First-principles data

Q: What does PBEsol on HSE06 geometries give for Zn on Si's site next to Zn on Si's site in diamond cubic Si (Fd-3m) (charge +1, spin 1/2, about C2h symmetry, nucleus: Si with 3 Si at 2.34 to 2.36 Å and 1 Zn at 2.37 Å, with the most spin, mean of 2 alike) (remark: probably depends on the cell's size; sensitive to the k-mesh; the isotropic part lacks core polarization)?
A: The isotropic ²⁹Si hyperfine coupling a is -25.2 MHz and the axial ²⁹Si hyperfine coupling b (A∥ = a + 2b) is -10.8 MHz.

Task: estimate the DD-PBE0 on HSE06 geometries result for a silicon monovacancy in α-quartz silica (charge -3, spin 1/2, about C1 symmetry, nucleus: Si with 4 O at 1.57 to 1.66 Å, 3.75 Å from the atom with the most spin) (remark: HSE06, which gave the structure, may spread the hole too far; the isotropic part lacks core polarization).
Answer: isotropic ²⁹Si hyperfine coupling a -23.7 MHz and axial ²⁹Si hyperfine coupling b (A∥ = a + 2b) -3.68 MHz